DFT results

titanium disilicide (TiSi2) (No. 15), tantalum substituting for titanium, 1 out of 10 | MS-PBEl | density of states within about 0.4 eV of the Fermi level: 0.291 states/eV per atom
Pt7Cu4 (P-1), (010) surface, 13.8 Å film | DFT-PBEsol | surface energy: 2.18 J/m²
MoWV2Te8 (No. 25), arsenic substituting for tellurium (next to 2 Mo and 1 V), 1 out of 16 | rVV10 | lattice constant a: 3.604 Å | lattice constant b: 13.76 Å | lattice constant c: 6.302 Å | mean distance from the doped site to its 3 nearest neighbours: 2.540 Å | change in volume per atom: -1.240 %
keatite (silica) | TM | calculated widest gap near the Fermi level: 5.600 eV | calculated gap between filled and empty levels: 5.600 eV [observed: SiO2 (quartz, P3121): band gap 9.0 eV (approximate)]
(001)-oriented PbLa surface (No. 141), slab thickness = 16.6 Å | r2SCAN+SOC | density of states within about 0.2 eV of the Fermi level: 0.687 states/eV per atom
Eu2Zn4SiGe3 (Amm2) | DFT-PBEsol | energy of formation: -0.44 eV per atom
(101)-oriented PtTa2 surface (No. 140), slab thickness = 12.0 Å | DFT-HSE06 | work function: 4.54 eV
GaFe2Si (No. 123), neutral nitrogen interstitial, simulation box of 32 atoms | PBEsol+DMFT | largest lasting moment of a d shell in the paramagnet: 0.237 μB | largest instantaneous moment of a d shell: 1.679 μB
In2SSe2 (No. 12) | r2SCAN+D3(BJ) | hole mass (harmonic mean over directions): 0.766 m_e
Sn4Ni (No. 125), aluminum substituting for tin, dopant: Al, 3.12% | DFT-PBEsol | lattice constant a: 6.239 Å | lattice constant c: 5.646 Å | mean distance from the doped site to its 2 nearest neighbours: 2.562 Å | change in volume per atom: -1.183 %
InCaGe (No. 194), neutral calcium vacancy (next to 6 Ge), 36 atoms per supercell, pure elements as reference | DFT-r2SCAN | defect formation energy: 2.59 eV
Sr3Mg2 (P4/mmm) | DFT-PBEsol | elastic constant C33: 27.09 GPa | elastic constant C44: 16.48 GPa | Poisson's ratio (Hill average): 0.234 | longitudinal speed of sound in a polycrystal: 3.550 km/s | transverse speed of sound in a polycrystal: 2.091 km/s | elastic Debye temperature: 203.9 K
FeRh4 (I4/mmm) | PBEsol+DMFT (remark: not the ground state) | largest lasting moment of a d shell in the paramagnet: 2.391 μB | largest instantaneous moment of a d shell: 2.731 μB
Ni2Al5 (C2/c), (001) surface, 13.2 Å film | DFT-r2SCAN | work function: 4.47 eV
Al3Zn2MgSb3Te3 (No. 8) | WC | hole mass (harmonic mean over directions): 0.194 m_e | energy of mixing from ZnAlSbTe and MgAlSbTe in the R3m structure: 0.459 meV/atom
NiBa3O4 (No. 167), silicon substituting for oxygen (next to 1 Ni), dopant: Si, 12.5% | DFT-HSE06 | lattice constant a: 8.060 Å | lattice constant c: 17.06 Å | mean distance from the doped site to its nearest neighbour: 2.070 Å | change in volume per atom: 8.191 %